Calculated properties

- amorphous InGaZnO4, O atom (bonded to 2 In and 1 Zn; 2.81 Å from the defect) at an O vacancy holding one H (charge -1; as H on metal; the missing O was bonded to 1 In, 1 Ga and 1 Zn; nearest metals Zn at 2.0 Å, In at 2.1 Å, Ga at 2.2 Å, Ga at 2.6 Å and Ga at 2.9 Å): HSE06 on r2SCAN geometries (remark: such values missed their lab check; a learned potential made the glass; it may ionize in a larger cell; metals trap two of the electrons, and in HSE06 such forms are almost never as stable as charge +1) ¹⁷O quadrupolar coupling constant C_Q 5.69 MHz